{"formula": "monoclinic HfO2", "sg": "P21/c", "case": "nitrogen substituting for oxygen next to the hydrogen interstitial, O site with Hf coordination number 3 and average bond distance 2.08 Å, supercell moment 1 μB for charge +1, 0 μB for charge 0", "xc": "HSE06", "remark": "one charge is never the lowest (negative U); such barriers missed their lab check, and real ones can be far lower", "classical electron capture barrier at charge +1 from the configuration coordinate diagram [eV]": 1.75, "Marcus barrier for conduction-band electron capture by the +1 charge state [eV]": 2.14}